We ran DFT-HSE06 on the (010) surface plane of La-Y-Ni-Zn compound LaY2Ni4Zn2 (C2/m) (6.2 Å film) and found that its work function is 3.3 eV. We ran DFT-PBEsol on the (110) surface of IrRhZnSn (F-43m) (6.6 Å film) and found that its work function is 4.9 eV.